| crystal | symmetry | system | functional | remark | result |
|---|---|---|---|---|---|
| hydroxylated m-ZrO2(001) (7.5 μ-OH per nm²) | - | band of the O-H stretch of OH bonded to two Zr (one mode per cell) at the reacting site before the step O-H* + SiMe3(NMe2) → O-SiMe3* + HNMe2, 1.1 nm² per periodic cell | rev-vdW-DF2 | - | average length of the stretching bonds 0.972 angstrom |
| zinc-blende InP | No. 216 | interstitial H atom next to a missing P atom, q = +1, S = 1/2, approximate Cs symmetry | HSE06 hybrid DFT | this charge is never the stable one | sum of H atomic spin populations 0.10 electrons; sum of In atomic spin populations 0.58 electrons; sum of P atomic spin populations 0.32 electrons |
| adsorbate-free Ir (111) facet | - | O atom (bonded to C; O-C 1.14 Å; one of 2 alike) of intact adsorbed dicobalt hexacarbonyl tert-butylacetylene, 0.63 nm⁻² coverage | RPBE ΔSCF on r2SCAN+rVV10 geometries | not checked against measurements; partly dissociated, with a bond stretched by over 18%; at best metastable, as a reacted form is lower; a charge-transfer final state, so the main line may lie higher | ΔEB(O 1s) + Φ(adsorbate-free surface), relative to gaseous Co2(CO)6(HC≡CtBu), O bonded to C -1.70 eV |
| periclase (MgO) | - | missing Mg atom, μ_tot(q = -1) = 1 μB, μ_tot(q = -2) = 0 μB | HSE06 hybrid DFT | from an extrapolated curve; such values missed their lab check | Franck–Condon energy EFC in final charge state -1, from the ground-state geometry of initial charge state -2 0.90 eV; HR factor, q = -1, starting at the q = -2 geometry 14 |